Simulation summary

* NiCo2Fe [R3m]: GGA-PBEsol formation enthalpy 0.02 eV per atom
* Sc3AlGe2Se2 [I4/mmm]: r²SCAN V/N 20.5 Å^3/atom